With LDA, we obtain for a (110) film of ScPt2In (about 9 Å thick, with Ga for the outermost In) an electron work function of 4.40 eV. With PET-OMat-S (machine-learned potential), we obtain for Mg₆STe₃Se₂ in C2/m a formation energy per atom of -1.02 eV atom⁻¹. Calculations on ScInTe₂ in R3̄m with HSE06 yield a mean density of states in a window of roughly ±0.2 eV centred on E_F of 0.153 states/eV per atom and an average band velocity magnitude at E_F of 3.119 10⁵ m/s. With HSE06, we obtain for Sc₂CS in P6₃/mmc (remark: doubtful) a calculated minimum direct band gap of 1.339 eV. Calculations on neutral interstitial zinc in Zn₆SSe₂Te₃ in P3m1 (cell size N_atoms = 36) with r2SCAN yield a max. displacement of host atoms of 1.057 Å. With LDA, we obtain for Pd₃Se in I4̄ a mean density of states in a window of roughly ±0.4 eV centred on E_F of 0.493 states/eV per atom. With HISS, we obtain for Zr₂CoNiSb₂ (110) in I4̄2d (d_slab = 4.3 Å) an electron work function of 3.87 eV. Calculations on ordered In₀.₆Ga₀.₄P in Imm2 with LDA yield a hole effective mass m_h* harmonically averaged over directions of 0.133 m₀. With optB88-vdW, we obtain for Ti₂MoSb in P4/mmm a mean density of states in a window of roughly ±0.2 eV centred on E_F of 0.855 states/eV per atom and an average band velocity magnitude at E_F of 2.991 10⁵ m/s. With r2SCAN, we obtain for ordered Ga₀.₅Al₀.₅Sb in P4̄m2 a lattice parameter a of 4.357 Å and a c-axis lattice parameter of 18.43 Å. Calculations on Ca₂MgPd₂ (100) in Immm (d_slab = 4.3 Å) with SevenNet-l3i5 (machine-learned potential) yield a surface energy σ of 0.60 J m-2. Calculations on a neutral iridium vacancy (site 1 of 3) in Sr₂Ir₅Ge₄ in Fmmm (cell size N_atoms = 33) with PBEsol yield a mean density of states in a window of roughly ±0.4 eV centred on E_F of 0.398 states/eV per atom.